Calculated properties

AlFe6Nb4Si (P-3m1) | r2SCAN | mean formation energy of a set of vacancies 2.65 eV
ScGe2 (Cmcm) | PBEsol | mean formation energy of a set of vacancies 1.50 eV
Zr2Ni7 (C2/m) | r2SCAN | mean formation energy of a set of vacancies 1.83 eV
CaLaRu4Si4 (P4/mmm) | r2SCAN | mean formation energy of a set of vacancies 2.89 eV
BiGeSbSrTh2 (P3m1) | r2SCAN+rVV10 | mean formation energy of a set of vacancies 3.01 eV
NbTc3Ti2 (Cmmm) | r2SCAN | mean formation energy of a set of vacancies 2.53 eV
Al5FeZr3 (P-3m1) | r2SCAN | mean formation energy of a set of vacancies 2.00 eV
Al7MnTa4 (R-3m) | r2SCAN | mean formation energy of a set of vacancies 1.54 eV
Al3Ni2Sr (Cmcm) | r2SCAN | mean formation energy of a set of vacancies 1.91 eV
Ba8NiPt7Si8 (R3) | r2SCAN | mean formation energy of a set of vacancies 2.10 eV
Dy3Si4Sr (Pmmn) | r2SCAN+rVV10 | mean formation energy of a set of vacancies 1.74 eV
Al5NiRu4 (P4/m) | r2SCAN | mean formation energy of a set of vacancies 1.99 eV
C15 TiFe2 (Fd-3m) | r2SCAN | mean formation energy of a set of vacancies 2.60 eV
Al3Be2Cu5Y2 (P2/m) | r2SCAN | mean formation energy of a set of vacancies 1.72 eV
Ge2SmY (Pmn21) | r2SCAN | mean formation energy of a set of vacancies 1.97 eV
LaRu4Si4Y (P4/nmm) | r2SCAN | mean formation energy of a set of vacancies 2.99 eV